Computed values

r2SCAN gives orthorhombic Al<sub>4</sub>La<sub>3</sub>BaGe<sub>2</sub> in Amm2, no. 38 a crystal density of 4.91 g/cm³, an energy of cohesion of 4.24 eV per atom and a density of states at the Fermi level of 0.325 per eV per atom.

PBE predicts that tetragonal Sn<sub>2</sub>AlNb<sub>4</sub>Zr in I4/mcm, no. 140 has a crystal density of 7.88 g/cm³, a decomposition energy (negative if stable) of 59 meV atom⁻¹, an energy of cohesion of 5.75 eV per atom and a density of states at the Fermi level of 0.66 per eV per atom.

r2SCAN predicts that tetragonal Pt<sub>3</sub>YB in P4mm, no. 99 has a crystal density of 14.39 g/cm³, an energy of cohesion of 6.46 eV per atom and a density of states at the Fermi level of 0.16 per eV per atom.

In experiments on Al2HgTe4 (I-4), the density is 5.81 g/cm³ (defect chalcopyrite (uncertain)). vdW-DF3-opt2 predicts that tetragonal Al<sub>2</sub>HgTe<sub>4</sub> in I-4, no. 82 has a crystal density of 5.63 g/cm³ and a decomposition energy (negative if stable) of -29 meV atom⁻¹.

Experiment gives MgSiN2 (Pna21) a density of 3.12 g/cm³ (X-ray density, X-ray powder diffraction). r2SCAN gives orthorhombic magnesium silicon nitride a crystal density of 3.15 g/cm³ and a decomposition energy (negative if stable) of -212 meV atom⁻¹.

r2SCAN+rVV10 predicts that orthorhombic ordered Sn<sub>0.5</sub>Si<sub>0.5</sub>O<sub>2</sub> in Cmcm, no. 63 has a crystal density of 5.03 g/cm³, a decomposition energy (negative if stable) of 114 meV atom⁻¹ and an energy of cohesion of 5.67 eV per atom.

r2SCAN predicts that HfGaSb in I4/mmm has a crystal density of 9.81 g/cm³, an energy of cohesion of 4.32 eV per atom and a density of states at the Fermi level of 0.64 per eV per atom.

r2SCAN predicts that rhombohedral ordered ZnGa<sub>0.5</sub>Al<sub>1.5</sub>O<sub>4</sub> in R-3m, no. 166 has a crystal density of 5.04 g/cm³, a decomposition energy (negative if stable) of 6 meV atom⁻¹ and an energy of cohesion of 5.48 eV per atom.

r2SCAN gives rhombohedral ordered Mg<sub>0.25</sub>Cd<sub>0.75</sub>Cl<sub>2</sub> in R-3m, no. 166 a crystal density of 3.50 g/cm³, a decomposition energy (negative if stable) of 6 meV atom⁻¹ and an energy of cohesion of 2.84 eV per atom.

When Ba4B2ON4 (orthorhombic) is measured, the density is 5.081 g/cm³ (calculated from X-ray cell). r2SCAN gives monoclinic Ba<sub>4</sub>B<sub>2</sub>ON<sub>4</sub> in C2/m, no. 12 a crystal density of 4.79 g/cm³, a decomposition energy (negative if stable) of 105 meV atom⁻¹ and an energy of cohesion of 5.27 eV per atom.

r2SCAN+rVV10 gives monoclinic Hg<sub>4</sub>SiSe<sub>6</sub> in Cc, no. 9 a crystal density of 7.49 g/cm³, a decomposition energy (negative if stable) of 6 meV atom⁻¹ and an energy of cohesion of 2.50 eV per atom.

As measured, Zn3(PO4)2 (monoclinic) has a density of 4 g/cm³ (288 K). r2SCAN+rVV10 predicts that triclinic zinc orthophosphate in P-1, no. 2 has a crystal density of 4.49 g/cm³, a decomposition energy (negative if stable) of 6 meV atom⁻¹ and an energy of cohesion of 4.85 eV per atom.

In experiments on Hf2SnC (P63/mmc), the density is 11.8 g/cm³. r2SCAN predicts that hafnium tin carbide MAX phase in P6<sub>3</sub>/mmc, no. 194 has a crystal density of 11.69 g/cm³, a decomposition energy (negative if stable) of -24 meV atom⁻¹, an energy of cohesion of 6.73 eV per atom and a density of states at the Fermi level of 0.37 per eV per atom.

PBEsol gives monoclinic Ga<sub>7</sub>Mg<sub>2</sub>Li<sub>7</sub>O<sub>16</sub> in P2/m, no. 10 a crystal density of 4.92 g/cm³.

r2SCAN+rVV10 predicts that LaBiGeO6 in #149 has a crystal density of 6.90 g/cm³, a decomposition energy (negative if stable) of 35 meV atom⁻¹ and an energy of cohesion of 5.21 eV per atom.

r2SCAN+rVV10 gives Au2InGa2Sn in R3m a crystal density of 9.97 g/cm³, an energy of cohesion of 3.48 eV per atom and a density of states at the Fermi level of 0.33 per eV per atom.

r2SCAN predicts that monoclinic strontium yttrium niobate in P2<sub>1</sub>/c, no. 14 has a crystal density of 5.34 g/cm³, a decomposition energy (negative if stable) of -34 meV atom⁻¹ and an energy of cohesion of 6.51 eV per atom.

r2SCAN gives tetragonal V<sub>2</sub>La<sub>3</sub>N<sub>6</sub> in I4/mmm, no. 139 a crystal density of 6.58 g/cm³, a decomposition energy (negative if stable) of -140 meV atom⁻¹, an energy of cohesion of 6.07 eV per atom and a density of states at the Fermi level of 0.25 per eV per atom.

As measured, ZrNI (Pmmn) has a density of 5.31 g/cm³ (FeOCl type, X-ray density, X-ray powder diffraction). r2SCAN+rVV10 predicts that α-zirconium nitride iodide in Pmmn, no. 59 has a crystal density of 5.30 g/cm³, a decomposition energy (negative if stable) of -130 meV atom⁻¹ and an energy of cohesion of 5.74 eV per atom.

r2SCAN predicts that La2Pa6As7 in Fm-3m has a crystal density of 9.01 g/cm³, a decomposition energy (negative if stable) of 215 meV atom⁻¹, an energy of cohesion of 5.49 eV per atom and a density of states at the Fermi level of 0.97 per eV per atom.

PBE gives tetragonal Bi<sub>3</sub>La<sub>6</sub>Cs in I4/mmm, no. 139 a crystal density of 6.48 g/cm³, a decomposition energy (negative if stable) of 50 meV atom⁻¹, an energy of cohesion of 4.00 eV per atom and a density of states at the Fermi level of 1.38 per eV per atom.

r2SCAN+rVV10 predicts that orthorhombic CoBrCl in P222<sub>1</sub>, no. 17 has a crystal density of 3.77 g/cm³, a decomposition energy (negative if stable) of 46 meV atom⁻¹ and an energy of cohesion of 3.40 eV per atom.

PBEsol gives Lu2Co3Si5 in P4/mnc a crystal density of 8.10 g/cm³ and a density of states at the Fermi level of 0.43 per eV per atom.

Measurements on ThOTe (P4/nmm) find a density of 9.72 g/cm³ (PbFCl type, X-ray density, X-ray diffraction). r2SCAN gives tetragonal thorium oxytelluride in P4/nmm, no. 129 a crystal density of 8.52 g/cm³ and an energy of cohesion of 6.58 eV per atom.

r2SCAN predicts that hexagonal Co<sub>4</sub>ThPr<sub>2</sub>I in P-6m2, no. 187 has a crystal density of 7.95 g/cm³, a decomposition energy (negative if stable) of 26 meV atom⁻¹ and a density of states at the Fermi level of 0.66 per eV per atom.

PBE predicts that hexagonal Sn<sub>5</sub>Au<sub>4</sub>Cs in P-6m2, no. 187 has a crystal density of 8.86 g/cm³, a decomposition energy (negative if stable) of 30 meV atom⁻¹, an energy of cohesion of 3.08 eV per atom and a density of states at the Fermi level of 0.37 per eV per atom.

PBE gives AlB2-type Ga<sub>2</sub>Ba a crystal density of 5.20 g/cm³, a decomposition energy (negative if stable) of -34 meV atom⁻¹, an energy of cohesion of 2.86 eV per atom and a density of states at the Fermi level of 0.70 per eV per atom.

r2SCAN predicts that tetragonal CoMgGe in P4/nmm, no. 129 has a crystal density of 5.69 g/cm³, a decomposition energy (negative if stable) of -1 meV atom⁻¹, an energy of cohesion of 3.65 eV per atom and a density of states at the Fermi level of 0.41 per eV per atom.

r2SCAN gives PdPtCu in P-3m1 a crystal density of 14.40 g/cm³, a decomposition energy (negative if stable) of 31 meV atom⁻¹, an energy of cohesion of 4.66 eV per atom and a density of states at the Fermi level of 0.86 per eV per atom.

r2SCAN gives tetragonal TcYSi in P4/nmm, no. 129 a crystal density of 6.20 g/cm³, a decomposition energy (negative if stable) of 73 meV atom⁻¹, an energy of cohesion of 5.64 eV per atom and a density of states at the Fermi level of 0.74 per eV per atom.

r2SCAN predicts that hexagonal AlTa<sub>3</sub>Ti<sub>2</sub>C<sub>4</sub> in P-6m2, no. 187 has a crystal density of 9.88 g/cm³, a decomposition energy (negative if stable) of 35 meV atom⁻¹, an energy of cohesion of 7.51 eV per atom and a density of states at the Fermi level of 0.36 per eV per atom.

r2SCAN predicts that rhombohedral Hf<sub>4</sub>In<sub>3</sub>N<sub>3</sub> in R-3m, no. 166 has a crystal density of 11.29 g/cm³, a decomposition energy (negative if stable) of 62 meV atom⁻¹, an energy of cohesion of 5.88 eV per atom and a density of states at the Fermi level of 0.27 per eV per atom.